Pb₃CGe₂ (P3m1, #156) by DFT (LDA) => density 8.279 g/cm³, mean distance to the nearest neighbour 2.483 Å, lattice constant a 4.154 Å, lattice constant c 10.46 Å, mean distance from the Pb site to its first shell of neighbours 2.552 Å
Ga3Al3N5Sb (Cm) by DFT-PBEsol => density 5.018 g/cm³, mean distance to the nearest neighbour 1.965 Å, lattice constant a 12.79 Å, lattice constant b 3.215 Å, lattice constant c 8.022 Å, β of the conventional cell 104.8 °
Hf₃Ti₂CrN₆ (Pm, #6) by DFT-PBEsol => density 10.37 g/cm³, mean distance to the nearest neighbour 2.119 Å, lattice constant a 5.352 Å, lattice constant b 3.084 Å, lattice constant c 7.445 Å, β of the conventional cell 90.07 °
AuScCl₄ (C2/m, #12) by PBE+D3(BJ) => density 4.113 g/cm³, mean distance to the nearest neighbour 2.523 Å, lattice constant a 11.67 Å, lattice constant b 3.724 Å, lattice constant c 7.163 Å, β of the conventional cell 95.33 °